[r²SCAN on HSE06 geometries] m-hafnium dioxide, (Sr_Hf–Va_O) defect complex, charge +1, spin 1/2, on the O site with 3 Hf at a mean 2.08 Å, about C1 symmetry, nucleus: O with 2 Hf at 2.06 to 2.21 Å and 1 Sr at 2.34 Å, with the most spin (remark: this charge is never the stable one): ¹⁷O quadrupole coupling constant = -11.1 MHz, integrated spin magnetization in the atom's Voronoi volume = 0.628 electrons
[r²SCAN on HSE06 geometries] alpha-Al2O3 in R-3c, Au on Al's site, charge -1, spin 1/2, about C1 symmetry, nucleus: O with 3 Al at 1.78 to 1.90 Å and 1 Au at 2.42 Å, 2.42 Å from the atom with the most spin: ¹⁷O quadrupole coupling constant = 3.14 MHz, integrated spin magnetization in the atom's Voronoi volume = -0.009 electrons
[r²SCAN on HSE06 geometries] monoclinic ZrO2 in P21/c, C on O's site next to Sr on Zr's site, charge -1, spin 1/2, on the O site with 3 Zr at a mean 2.09 Å, about C1 symmetry, nucleus: O with 3 Zr at 2.04 to 2.16 Å, 2.73 Å from the atom with the most spin (remark: the sign means little, as η is near 1): ¹⁷O quadrupole coupling constant = 0.38 MHz